Formula; Symmetry; System; Method; Wire-grid extinction ratio at 248 nm [dB]; Wire-grid transmittance at 248 nm [%]
Pd7Se2; P21/c; -; Meep, on r2SCAN; 22.0; 44
Mn5Ti3Ge2O20; P2/m; -; Meep, on r2SCAN+U with the gap of HSE06; 49.7; 39
RuWB6; Imm2, #44; -; Meep, on r2SCAN; 32.9; 45
ThPt2Se4; I41/a, #88; gap: own, wavelength: 248, period: 100, width: 30, height: 150; Meep, on r2SCAN; 41.2; 42